First-principles data

crystal	space group	case	method	mean outward shift of the defect site's first shell of neighbours [Å]	largest shift of a host atom [Å]
Pd2Au5Zn	Pbam	neutral V_Pd, 32-atom host supercell	r2SCAN	-0.036	0.148